## HgZnSSe (P3m1), +0.8% biaxial strain in the (0001) plane
PET-MAD-S 1.6 (machine-learned potential) results
E$_{strained}$ − E$_{unstrained}$: 0.897 meV per atom
mean in-plane stress (negative in compression): 0.736 GPa

## Hf$_5$C$_2$N$_3$ (C2/m), -4.5% biaxial strain in the (001) plane
MACE-MPA-0 (machine-learned potential) results
E$_{strained}$ − E$_{unstrained}$: 102.0 meV per atom
mean in-plane stress (negative in compression): -33.28 GPa